Simulation summary

At the HSE06 on r²SCAN+rVV10 geometries level, the antipolar Pbca phase of HfO2 (lattice-matched to the polar phase's (011) plane under -1% biaxial strain, in its own preferred orientation by energy) (remark: not checked against measurements) shows an energy relative to the polar Pca21 film of -17.5 meV per formula unit.